orthorhombic Sn<sub>2</sub>CdPtBa [Imm2] by optB88-vdW => volume 28 Å³/atom